Within r2SCAN with a full core hole, an O atom (neighbours Zn at 2.05 Å (which has 6 O), In at 2.11 Å (5 O), In at 2.15 Å (5 O), In at 2.25 Å (6 O)) in amorphous In-Ga-Zn oxide (In:Ga:Zn = 4:1:1) (defect-free, quenched sample 1, 1 eV broadening, energy scale calibrated to ZnO's measured peak) (remark: such values missed their lab check; a learned potential made the glass) is found to have an oxygen K-edge XAS onset (0.25 Mb cross-section threshold) of 531.90 eV, a centre of gravity of the oxygen K-edge X-ray absorption spectrum over 528–548 eV of 538.36 eV, an oxygen K-edge absorption peak energy (1st of 2 peaks) of 534.0 eV and an O K-edge absorption peak energy (2nd of 2 peaks) of 536.9 eV. Within optB88-vdW//rev-vdW-DF2, the reaction Mo((CH3)3CN)2(N(CH3)2)2* → Mo((CH3)3CN)(N(CH3)2)2* + (CH3)3CN* on Mo(110) precovered with 9.1 O per nm² (1.75 nm² cell) (remark: the same calculation in rev-vdW-DF2 missed its lab check on clean surfaces' barriers; the clean surface's cell may differ in width) is found to have a change in transition-state energy from the clean surface, with both energies relative to the gas of 1.57 eV. Within rev-vdW-DF2 on r2SCAN+rVV10 geometries, one H2 molecule in ZrO2 in the amorphous state (at one cell's lowest site, centred 2.15 Å from the nearest atom of the undisturbed glass, closest contact H to O 1.98 Å) (remark: not checked against measurements; a learned potential made the glass; for the intact gas, which may also react with the glass) is found to have a binding energy of the dissolved species in the host (free gas as zero, negative if bound) of 0.39 eV. Within r2SCAN on HSE06 geometries, a Ni dopant on a Hf site in monoclinic hafnium oxide [No. 14] (charge -1, spin 1/2, about C1 symmetry, nucleus: Ni with 6 O at 1.86 to 2.22 Å, part of the defect and with the most spin) (remark: the ground state is unsure) is found to have a N↑ − N↓ in the atom's Voronoi cell of 0.955 electrons. Within hybrid DFT (HSE06), one H atom captured by and sitting in an O vacancy of amorphous InGaZnO4 (mean over 3 sites with 2 Ga + 1 Zn around the site) (remark: a learned potential made the glass; not checked against measurements) is found to have a ΔE_r per H, empty vacancy (charge +2) + H2(g) → filled vacancy (charge +1), Fermi level at the conduction-band minimum, negative = exothermic of -0.24 eV. the aqueous equilibrium [MoOF5]⁻ + HF ⇌ [MoF6(OH)]⁻ was studied in DLPNO-CCSD(T)/CBS//B3LYP-D4 plus ωB97M-V/SMD solvation with no outer waters (remark: not checked against measurements, and ωB97M-V/SMD's mean absolute error on binding constants is 8.1 log units), where its decadic logarithm of K_eq at 25 °C equals -26.7. Within r2SCAN+rVV10, CF3C2H4SH adsorbed on clean ruthenium (0001) surface (1.01 nm² cell) is found to have a shortest adsorbate–surface S–Ru distance (S of the adsorbate, Ru of the surface) of 2.30 angstrom and a net Bader charge on the adsorbed molecule of -0.02 e. Within HSEsol, a vacancy of Si in HfSiO4 [I41/amd] (in its lowest form at each charge) (remark: the supercell may bias an open shell's anisotropy; not checked against measurements) is found to have a dE_f/dε_∥ ((001) biaxial strain, tension positive, charge state -1, E_F = E_VBM) of -100 meV/%, a rate of change of the formation energy with uniaxial-stress tensile strain along [100], q = -1, Fermi energy at the valence band edge, lowest value over orientations of -56 meV/% and a strain coefficient of the formation energy (tension positive) for uniaxial loading along [100] with free lateral relaxation, most positive over orientations, charge -1, Fermi level at E_V of -38 meV/%. Within HSE06 at r2SCAN's lattice, a C dopant on a Si site neighboring a Mg dopant on a Si site in quartz (silica) [No. 154] (charge -2, C1 symmetry, local vibrational mode: the 2nd highest of 4, mostly of atoms other than the defect's C, in a phonon gap) (remark: its lab check passed, but had no case like this) is found to have an ω_harm of 994 cm^-1. CO adsorbate on the clean (111) surface of nickel (coverage 1.20 per nm², intact) was studied in RPBE (remark: the same calculation in r2SCAN+rVV10 missed its lab check), where its energy of adsorption, negative when adsorption is favorable equals -1.50 eV. cleavage of hydrogen from surface-bound CH3C(CH)O, with CH2C(CH)O and H both staying adsorbed, on NiSi2(111) terminated by silicon was studied in rev-vdW-DF2 (remark: not checked against measurements), where its reaction energy for separately adsorbed reactants and products equals 0.55 eV. the reaction WBr4* → WBr3* + Br* on W(110) was studied in rev-vdW-DF2 (remark: this method missed its lab check; the barrier may be too low, as DFT didn't follow the whole path; a reactant or product has no intact minimum), where its activation barrier relative to the adsorbed reactant equals 0.15 eV. hydrogen at the coincidence-lattice interface of copper (111) with the oxygen-terminated (0001) face of α-quartz SiO2 (one solute atom per 0.66 nm², matched at 4:1 surface cells, rotated by 0°, SiO2 strained by 2.8% and 2.8%) was studied in RPBE (remark: the same calculation in r2SCAN missed its lab check; an idealized interface, with no sites tried inside the SiO2; the conductor would break within itself first; the bare oxygen-rich face may have a lower form), where its change in Griffith work of interfacial separation per solute atom (Rice-Wang, negative if embrittling), solute on the copper fracture surface equals 0.07 eV. Within rev-vdW-DF2, Ru(CO)2 adsorbed on CsCl-type RuSi(110) with Ru/Si termination is found to have a q_Bader(ads) of -0.82 e, a ΔΦ (after minus before adsorption) at one adsorbate per 0.97 nm² of 0.26 eV and a harmonic ν_max of the adsorbate of 1933 cm^-1. The reaction [C6H6N]* + Hf(NMe2)4 → NMe2* + [C6H6N]Hf(NMe2)3 (Hf(NMe2)4 = tetrakis(dimethylamido)hafnium) at a full inhibitor layer of aniline (bound by aniline + OH* → C6H6N* + H2O; 4.2 per nm²) on Cu2O(100) surface bearing 5.6 bridging OH groups per nm², representing the native oxide of copper (1.43 nm² cell) was studied in optB88-vdW//r2SCAN+rVV10 (remark: not checked against measurements; a surface atom is drawn up, over an unknown barrier; an inhibitor lifts off the surface, over an unknown barrier; from a constrained structure, not a true saddle), where its apparent barrier (transition state vs. separated reactants) equals 2.89 eV and its energy barrier with respect to the adsorbed state equals 3.82 eV. Cu3Au-type Ni3Sn (r2SCAN structure) was studied in r2SCAN + SOC + Boltzmann transport with a constant mean free path (remark: the same calculation in r2SCAN missed its lab check; the mean Hall coefficient's sign depends on the scattering that is assumed), where its initial slope dρ_H/dB of the ordinary Hall resistivity at 295 K (negative if electron-like) equals 5.28 ×10⁻¹⁰ m³/C. Within ωB97M-V//ωB97X-D3(BJ), gaseous MgF(NH2) (name: amidofluoromagnesium) is found to have a Mg 3s character of the excess-electron orbital in the relaxed anion of 56 %, a contribution from outside the free atoms' occupied shells to the extra electron's orbital in the optimised anion of 34 % and a root-mean-square (RMS) radius of the orbital occupied by the extra electron in the geometry-optimized anion of 2.7 angstrom. Within DFT (r2SCAN), an O atom (neighbours Ga at 1.87 Å (which has 3 O), Ga at 1.87 Å (4 O), Zn at 1.93 Å (4 O); 3.17 Å from the defect) at an O vacancy (charge +1; the missing O was bonded to 1 In, 1 Ga and 1 Zn; nearest metals Ga at 1.9 Å, Zn at 2.5 Å, In at 2.6 Å, In at 3.1 Å and Ga at 3.4 Å) in amorphous indium gallium zinc oxide with an atomic ratio of In:Ga:Zn = 3:2:1 (remark: a learned potential made the glass; it may ionize in a larger cell; this form is never the stable one in HSE06) is found to have a spin-up minus spin-down s-electron count in the atomic PAW sphere of 0.006 electrons and an on-site p spin magnetisation within the PAW radius of 0.042 electrons. Within RPBE ΔSCF on r2SCAN+rVV10 geometries, a surface Ni atom (bonded to 4 Si, and to Cl of the adsorbate; 0.1 Å above the adsorbate-free surface's top heavy atom; one of 2 alike) beside intact adsorbed MoCl5 on clean (010) face of orthorhombic NiSi (Pnma, shortest axis b) (coverage 0.89 per nm²) (remark: its lab check passed, but had no case like this; the thin slab distorts; the surface is metastable, as it has a lower form; partly dissociated, with a bond stretched by over 18%; at best metastable, as a reacted form is lower) is found to have a Ni 2p3/2 binding energy shift relative to the substrate peak of -0.87 eV. Mg/O co-substituted B1-Al0.75Sc0.25N (Mg on 4.17% of cation sites, O on 4.17% of anion sites) (stress-free, one quasi-random Al34Sc12Mg2N46O2 cell) was studied in r2SCAN+rVV10, where its ECN of Al equals 5.8, its mean interatomic distance from Al to its bonded neighbors equals 2.055 angstrom, its ECN of Sc equals 5.9, its mean interatomic distance from Sc to its bonded neighbors equals 2.151 angstrom, its ECN of Mg equals 5.9 and its mean interatomic distance from Mg to its bonded neighbors equals 2.122 angstrom. The bound B–vacancy pair, with the vacancy on the Al site, in RhAl (rhodium aluminide) [No. 221] (B next to 4 Rh and 1 Al) was studied in DFT (r2SCAN) (remark: rough, from a coarse k-mesh), where its defect relaxation volume equals -3.7 Å³. AlCl3 on Ge(110) terminated by one H atom per surface Ge atom (coverage 0.74 per nm², intact) was studied in RPBE-D3//r2SCAN+rVV10 (remark: not checked against measurements), where its E(adsorbate/surface) − E(surface) − ½E(Al2Cl6) equals -0.19 eV. Within r2SCAN+rVV10//rev-vdW-DF2, the reaction Hf(N(CH3)2)2* → Hf(N(CH3)2)* + N(CH3)2* on Si-terminated HfSi(210) (axes b < c < a) (remark: this method puts whole depositions too far uphill) is found to have a reaction energy for separately adsorbed reactants and products of 1.24 eV. The reaction Mo(cht)(CO)3 → Mo(cht)(CO)2* + CO* (Mo(cht)(CO)3 = tricarbonyl(cycloheptatriene)molybdenum) on clean (001) surface of C54-TiSi2 (1.57 nm² cell) was studied in r2SCAN+rVV10 (remark: not checked against measurements; other bonds change too; the slab has a lower form), where its final-state energy with products adsorbed, relative to reactants at infinite separation equals -3.26 eV. the reaction Ir(EtCp)(CO)2* → Ir(CO)2* + (EtCp)* on Ir(111) was studied in harmonic transition-state theory on r2SCAN+rVV10//rev-vdW-DF2 (remark: the same calculation in rev-vdW-DF2 missed its lab check on barriers), where its decadic logarithm of the forward rate coefficient in s⁻¹ at 200 °C equals 9.0, its decadic logarithm of the forward rate coefficient in s⁻¹ at 300 °C equals 9.7, its decadic logarithm of the forward rate coefficient in s⁻¹ at 400 °C equals 10.2, its log10 of the site-normalized backward rate constant in s⁻¹ at unit coverages, 300 °C equals 6.9 and its log10 of the reactive sticking probability at 300 °C equals 0.0. The reaction Si2H6(g) → Si2H5* + H* (dissociative adsorption) at neighbouring atoms of two dimers in one row (bare Si and bare Si) on otherwise H-covered Si(001)-2×1 (2.36 nm² cell) was studied in r2SCAN+rVV10 (remark: not checked against measurements), where its adsorption energy before reaction, E(adsorbed) − E(separated) equals -0.32 eV and its reaction energy from separated reactants to product equals -2.61 eV. the gas-phase dissociative ionization e⁻ + ZnEt2(py) → ZnEt(py)⁺ + C2H5 + 2 e⁻ (py: pyridine) was studied in r2SCAN-D4//ωB97X-D3(BJ) (remark: not checked against measurements), where its thermodynamic threshold energy at 0 K equals 7.21 eV. The Fe interstitial in alpha-alumina [No. 167] (charge +1, spin 3/2, about Ci symmetry, nucleus: Fe with 6 O at 2.06 to 2.08 Å and 2 Al at 2.19 Å, part of the defect and with the most spin) was studied in hybrid DFT (HSE06) (remark: transition-metal guests' couplings missed their lab check; the orbital term is left out, and may be large), where its principal component of the ⁵⁷Fe hyperfine tensor (smallest in absolute value) equals -11.9 MHz, its principal value of A(⁵⁷Fe) with the middle absolute value equals -22.0 MHz, its principal ⁵⁷Fe hyperfine coupling constant of largest magnitude equals -33.3 MHz and its core-polarization contribution to the ⁵⁷Fe isotropic hyperfine coupling constant equals -29.4 MHz. Within optB88-vdW//rev-vdW-DF2, AlClF2 adsorbate on Al3Ta(110), Al-terminated (remark: the same calculation in rev-vdW-DF2 missed its lab check) is found to have an E_ad (negative = bound) of -2.45 eV and a formation energy (reference phases: Al(s), HCl(g), HF(g), H2(g)) of -6.26 eV. rutile TiO2 ((100) film at +3% biaxial strain, space group Pnn2) was studied in r2SCAN+rVV10 (remark: not checked against measurements), where its ⟨Ti–X⟩ bond length equals 1.960 angstrom, its shortest Ti bond length equals 1.884 angstrom, its ECoN(Ti) equals 5.7, its largest titanium shift from the ideal position equals 0.13 angstrom and its largest oxygen shift from the ideal position equals 0.06 angstrom. CsCl-type AgLi [No. 221] was studied in RPBE + Boltzmann transport (remark: the same calculation in r2SCAN missed its lab check), where its phonon contribution to the electrical resistivity at 295 K equals 7.34 uOhm cm, its phonon contribution to the electrical resistivity at 373 K equals 9.45 uOhm cm and its phonon contribution to the electrical resistivity at 673 K equals 17.5 uOhm cm. A Ga atom (bonded to 4 O at 1.81 to 1.91 Å) in amorphous indium gallium zinc oxide with an atomic ratio of In:Ga:Zn = 1:3:2 (defect-free, quenched sample 3) was studied in r2SCAN with semicore states (remark: such values missed their lab check; a learned potential made the glass), where its ⁷¹Ga quadrupole coupling C_Q (eQV_zz/h) equals 19.3 MHz.